First-principles data

adsorbate-free Al (111) facet, surface Al atom (bonded to 7 Al, and to O and Mo of the adsorbate; 0.1 Å below the adsorbate-free surface's top heavy atom; one of 2 alike) beside reacted MoO2Cl2 (split into ClMo (on Al), 2 × O (on Al) and Cl (on Al)), areal coverage of 0.91 per square nanometer / r²SCAN+rVV10 (remark: other products may be lower) / minimum Al–Al bond length 2.71 angstrom / d_max(Al–Al) 2.89 angstrom / Al(surface)-O(adsorbate) bond distance 1.92 angstrom / Al(surface)-Mo(adsorbate) bond distance 2.47 angstrom